DFT results

We ran RPBE on Fe_{Ru} in intermetallic RuAl (Pm3̄m, #221) and found that its μ_Fe of the defect atom (local, > 0 if aligned with the cell moment) is 2.48 μB.
We ran DFT (PBEsol) on Fe on Al's site in Al (Fm-3m) (remark: it's magnetic in only some functionals) and found that its μ_Fe of the defect atom (local, > 0 if aligned with the cell moment) is 1.12 μB.